Calculated properties

Formula & Case & Method & Remark & 0 K thermochemical threshold energy [eV] \\
\hline
gas-phase dissociative electron attachment e⁻ + Ga(EtCp)Me2 → GaMe2⁻ + EtCp & - & PBE0-D3(BJ)//ωB97X-D3(BJ) & not checked against measurements & 1.97 \\
gas-phase ion-pair formation e⁻ + SnCp → Sn⁺ + Cp⁻ + e⁻ & - & B2GP-PLYP-D3(BJ)//ωB97X-D3(BJ) & not checked against measurements & 7.75 \\
gas-phase dissociative electron attachment e⁻ + Mg(OEt)2 → Mg(OEt)⁻ + OEt & - & ωB97M-V//ωB97X-D3(BJ) & not checked against measurements; a structure keeps a stray imaginary mode & 2.74 \\
reaction CF$_{2}$Cl$_{2}$(g) + e⁻ → CF$_{2}$Cl⁻(g) + Cl(g) & - & B2GP-PLYP-D3(BJ)//ωB97X-D3(BJ) & not checked against measurements & 1.38 \\
gas-phase dissociative electron attachment e⁻ + EtCp → C5H4⁻ (SMILES [C]1C=CC=C1) + C2H5 & parent molecule: ethylcyclopentadienyl radical & r²SCAN-D4//ωB97X-D3(BJ) & not checked against measurements & 2.44 \\
gas-phase dissociative ionization e⁻ + Ir(acac)(C2H4) → Ir(C2H4)⁺ + acac + 2 e⁻ & acac: acetylacetonato & B2GP-PLYP-D3(BJ)//ωB97X-D3(BJ) & not checked against measurements & 11.44 \\
the gas-phase ion-pair formation e⁻ + IrCp(C4H6) → Ir(C4H6)⁺ + Cp⁻ + e⁻ & ligand: butadiene & B2GP-PLYP-D3(BJ)//ωB97X-D3(BJ) & not checked against measurements & 10.07 \\
gas-phase dissociative ionization e⁻ + Ni(CO)2(CNMe) → Ni(CO)(CNMe)⁺ + CO + 2 e⁻ & CNMe: methyl isocyanide & PBE0-D3(BJ)//ωB97X-D3(BJ) & not checked against measurements; the double hybrid and the other functionals disagree & 7.78 \\
gas-phase dissociative electron attachment e⁻ + GaMe2(SiCl3) → GaMe(SiCl3) + CH3⁻ & - & PBE0-D3(BJ)//ωB97X-D3(BJ) & not checked against measurements & 3.14 \\
gas-phase dissociative ionization e⁻ + ZrEtCl3 → ZrEtCl2 + Cl⁺ + 2 e⁻ & - & CCSD(T)//ωB97X-D3(BJ) & not checked against measurements & 18.00 \\
reaction CBr$_{2}$I(g) + e⁻ → CBr$_{2}$⁻(g) + I(g) & - & B2GP-PLYP-D3(BJ)//ωB97X-D3(BJ) & not checked against measurements & -0.14 \\
the gas-phase dissociative electron attachment e⁻ + AlHCl → AlH⁻ + Cl & - & PBE0-D3(BJ)//ωB97X-D3(BJ) & not checked against measurements & 3.44 \\
electron-attachment-induced cleavage of vapor-phase RuO$_{3}$F into neutral RuO$_{3}$ and the atomic fluorine anion & - & ωB97M-V//ωB97X-D3(BJ) & not checked against measurements & -0.48 \\
the gas-phase dissociative ionization e⁻ + TeMe(CF3) → TeMe + CF3⁺ + 2 e⁻ & - & B2GP-PLYP-D3(BJ)//ωB97X-D3(BJ) & not checked against measurements & 11.23 \\
gas-phase dissociative ionization e⁻ + P(OEt)3 → P(OEt)2 + OEt⁺ (rearranged) + 2 e⁻ & - & B2GP-PLYP-D3(BJ)//ωB97X-D3(BJ) & not checked against measurements & 10.19 \\
gas-phase dissociative ionization e⁻ + Ir(C5Me5)(C2H4) → Ir(C2H4)⁺ + C5Me5 + 2 e⁻ & - & PBE0-D3(BJ)//ωB97X-D3(BJ) & not checked against measurements & 11.52 \\